First-principles data

## SiTe (P-3m1)
r2SCAN+rVV10 results
C$_{abs}$/V of a small sphere in water (400–700 nm): 9.7 μm²/μm³
C$_{abs}$/V of a small sphere in water (700–1350 nm): 2.3 μm²/μm³

## CaMg$_4$Pd$_{15}$ (P4/mmm)
r²SCAN results
C$_{abs}$/V of a small sphere in water (400–700 nm): 18 μm²/μm³
C$_{abs}$/V of a small sphere in water (700–1350 nm): 5.6 μm²/μm³

## Al$_3$CuSc$_2$ (Pmm2)
r²SCAN results
C$_{abs}$/V of a small sphere in water (400–700 nm): 18 μm²/μm³
C$_{abs}$/V of a small sphere in water (700–1350 nm): 5.4 μm²/μm³

## Nb$_{12}$PtZn$_3$ (Pmmm)
r²SCAN results
C$_{abs}$/V of a small sphere in water (400–700 nm): 11 μm²/μm³
C$_{abs}$/V of a small sphere in water (700–1350 nm): 3.4 μm²/μm³

## Ba2Zn6Si3 (P-62m)
r²SCAN results
C$_{abs}$/V of a small sphere in water (400–700 nm): 9.3 μm²/μm³
C$_{abs}$/V of a small sphere in water (700–1350 nm): 3.7 μm²/μm³

## NbRh$_3$Zn$_2$ (Cmmm)
r²SCAN results
C$_{abs}$/V of a small sphere in water (400–700 nm): 8.2 μm²/μm³
C$_{abs}$/V of a small sphere in water (700–1350 nm): 4.6 μm²/μm³

## CoNi$_5$Pt$_2$ (I4/mmm)
r²SCAN results
C$_{abs}$/V of a small sphere in water (400–700 nm): 14 μm²/μm³
C$_{abs}$/V of a small sphere in water (700–1350 nm): 3.0 μm²/μm³

## BiP$_2$Zr$_5$ (I4/mcm)
r²SCAN results
C$_{abs}$/V of a small sphere in water (400–700 nm): 17 μm²/μm³
C$_{abs}$/V of a small sphere in water (700–1350 nm): 5.0 μm²/μm³

## MoNi3P2 (Pmc21)
r²SCAN results
C$_{abs}$/V of a small sphere in water (400–700 nm): 13 μm²/μm³
C$_{abs}$/V of a small sphere in water (700–1350 nm): 4.7 μm²/μm³

## Sr$_3$Zn$_2$ (P4/mbm)
r²SCAN results
C$_{abs}$/V of a small sphere in water (400–700 nm): 57 μm²/μm³
C$_{abs}$/V of a small sphere in water (700–1350 nm): 5.1 μm²/μm³

## Ge$_2$Pt$_6$Si (P-62m)
r²SCAN results
C$_{abs}$/V of a small sphere in water (400–700 nm): 13 μm²/μm³
C$_{abs}$/V of a small sphere in water (700–1350 nm): 3.7 μm²/μm³

## As$_4$Cu$_2$SiSn (I-4)
r²SCAN results
C$_{abs}$/V of a small sphere in water (400–700 nm): 14 μm²/μm³
C$_{abs}$/V of a small sphere in water (700–1350 nm): 13 μm²/μm³

## Ge$_2$InPt$_2$RhY$_3$ (Amm2)
r²SCAN results
C$_{abs}$/V of a small sphere in water (400–700 nm): 12 μm²/μm³
C$_{abs}$/V of a small sphere in water (700–1350 nm): 5.6 μm²/μm³

## Sr2LaCu9 (R-3m)
r²SCAN results
C$_{abs}$/V of a small sphere in water (400–700 nm): 25 μm²/μm³
C$_{abs}$/V of a small sphere in water (700–1350 nm): 4.5 μm²/μm³

## CoNiPdS$_4$ (Imma)
r²SCAN results
C$_{abs}$/V of a small sphere in water (400–700 nm): 17 μm²/μm³
C$_{abs}$/V of a small sphere in water (700–1350 nm): 5.7 μm²/μm³

## La2MgAu3Al4 (P-4m2)
r²SCAN results
C$_{abs}$/V of a small sphere in water (400–700 nm): 19 μm²/μm³
C$_{abs}$/V of a small sphere in water (700–1350 nm): 7.7 μm²/μm³